hafnon (hafnium orthosilicate), P-for-Si substitution, total spin moment of 0 μB in the +1 charge state and 1 μB in the 0 charge state by DD-r²SCAN (remark: one charge is never the lowest (negative U); such values missed their lab check) => vertical photoionization energy for electron emission from charge state 0 4.38 eV, vertical luminescence energy for valence-band hole capture, initial defect charge 0 4.20 eV